Calculated properties

HSE06 predicts that wurtzite-type AlN with indium substituted on 41.7% of the cation sites (σ = 0, single SQS configuration, Al28In20N48) has a √(C_33^D/ρ) of 8.05 km/s.
HSE06 gives wurtzite-type GaN with ytterbium substituted on 8.33% of the cation sites (σ = 0, single SQS configuration, Ga44Yb4N48) (remark: not checked against measurements) a √(C_33^D/ρ) of 7.32 km/s.
LDA gives wurtzite-type GaN with scandium on 41.7% of the cation sites, segregated to every second (0001) plane (variable-cell relaxation to zero stress, Ga28Sc20N48 supercell) (remark: not checked against measurements) a √(C_33^D/ρ) of 7.08 km/s.
r2SCAN+rVV10 predicts that wurtzite Al0.75Sc0.25N with Zn on 6.25% of the cation sites and compensating vacancies on 2.08% of the N sites (σ = 0, single SQS configuration, Al33Sc12Zn3N47) has a √(C_33^D/ρ) of 8.97 km/s.
r2SCAN+rVV10 gives wz-AlN:Zn,Ta with 16.7% Zn and 8.33% Ta as percentages of all cation sites (σ = 0, single SQS configuration, Al36Zn8Ta4N48) a √(C_33^D/ρ) of 8.73 km/s.
r2SCAN+rVV10 predicts that wurtzite-type GaN with gadolinium substituted on 33.3% of the cation sites ((0001) layer biaxially strained by 0%, one Ga32Gd16N48 quasirandom cell, no configurational averaging) (remark: not checked against measurements) has a √(C_33^D/ρ) of 5.90 km/s.
HSE06 predicts that wz-GaN:Zn,Ge with 8.33% Zn and 8.33% Ge as percentages of all cation sites (σ = 0, single SQS configuration, Ga40Zn4Ge4N48) (remark: not checked against measurements) has a √(C_33^D/ρ) of 8.00 km/s.
r2SCAN predicts that wurtzite-type AlN (under no external stress) has a √(C_33^D/ρ) of 11.20 km/s.
r2SCAN predicts that hexagonal wurtzite AlN containing scandium on 50% of cation sites, arranged as whole columns along [0001] (variable-cell relaxation to zero stress, Al24Sc24N48 supercell) has a √(C_33^D/ρ) of 8.05 km/s.
r2SCAN+rVV10 predicts that wz-AlN:Mg,Ta with 25% Mg and 12.5% Ta as percentages of all cation sites ((0001) layer biaxially strained by -3%, one Al30Mg12Ta6N48 quasirandom cell, no configurational averaging) (remark: not checked against measurements) has a √(C_33^D/ρ) of 8.55 km/s.
LDA gives wurtzite Al0.75Sc0.25N with Ge on 12.5% of the cation sites and compensating vacancies on 4.17% of the cation sites (stress-free, one quasi-random Al28Sc12Ge6N48 cell) a √(C_33^D/ρ) of 8.43 km/s.
PBEsol gives wurtzite-type GaN with yttrium substituted on 8.33% of the cation sites ((0001) layer biaxially strained by +1%, one Ga44Y4N48 quasirandom cell, no configurational averaging) (remark: not checked against measurements) a √(C_33^D/ρ) of 7.27 km/s.
PBEsol gives wurtzite-type AlN with indium substituted on 33.3% of the cation sites ((0001) layer biaxially strained by +2%, one Al32In16N48 quasirandom cell, no configurational averaging) (remark: not checked against measurements) a √(C_33^D/ρ) of 7.91 km/s.
r2SCAN predicts that wz-AlN:Ca,Zr with 4.17% Ca and 4.17% Zr as percentages of all cation sites (σ = 0, single SQS configuration, Al44Ca2Zr2N48) has a √(C_33^D/ρ) of 10.28 km/s.
r2SCAN predicts that wurtzite-type AlN with lutetium substituted on 33.3% of the cation sites ((0001) layer biaxially strained by +1%, one Al32Lu16N48 quasirandom cell, no configurational averaging) (remark: not checked against measurements) has a √(C_33^D/ρ) of 6.56 km/s.
LDA predicts that wurtzite-type GaN with boron substituted on 4.17% of the cation sites ((0001) layer biaxially strained by +3%, one Ga46B2N48 quasirandom cell, no configurational averaging) (remark: not checked against measurements) has a √(C_33^D/ρ) of 7.89 km/s.